Simulation summary

The reaction O-H* + Hf(NEtMe)4 → O-Hf(NEtMe)3* + HNEtMe (Hf(NEtMe)4 = tetrakis(ethylmethylamido)hafnium) at a full inhibitor layer of acetic acid (bound by AcOH + OH* → C2H3O2* + H2O; 3.4 per nm²), less one molecule per cell, on amorphous SiO2 with 4.1 OH/nm² (1.45 nm² periodic slab, gas held at 10 Pa) was studied in transition-state theory on ωB97M-V//r²SCAN+rVV10 (remark: not checked against measurements; one patch of a glass that a learned potential made; the separated products may be too high; the slab has a lower form; with estimated vibrations), where its EA (Arrhenius) for volatile product desorption at 250 °C equals 0.66 eV and its log10 of the desorption rate constant of the gaseous product in s⁻¹ at 250 °C equals 11.7.
Within HSE06 on r²SCAN+rVV10 geometries, vacancy-compensated Ca-substituted B1-Al0.67Sc0.33N (dopant cation fraction 18.8%, 6.25% of N sites empty) (stress-free, Al23Sc16Ca9N45 SQS supercell, one configuration) (remark: not checked against measurements) is found to have a valence band edge relative to the wurtzite VBM, with levels aligned at the anions of 0.53 eV and a CBO with respect to the wurtzite phase (anion-aligned, positive if higher than in wurtzite) of 0.08 eV.